Simulation summary

CCSD(T)//ωB97X-D3(BJ) (ωB97X-V for some structures) gives Ru(C₆H₆) + H₂O → RuH(C₆H₆)(OH) (gas phase, oxidative addition) (remark: the same calculation in ωB97M-V missed its lab check on activation energies; its basis overbinds saddles with such heavy atoms, so the barrier is probably too low) an enthalpic barrier at 298 K from infinitely separated reactants along the singlet reaction path of 11.0 kJ mol⁻¹.
PBE0-D3(BJ)//ωB97X-D3(BJ) predicts that the gas-phase addition MoO2Cl2 + N2H4 → MoO(NH2NH)(OH)Cl2 (remark: not checked against measurements) has an enthalpic barrier at 298 K from infinitely separated reactants along the singlet reaction path of 49.1 kJ mol⁻¹.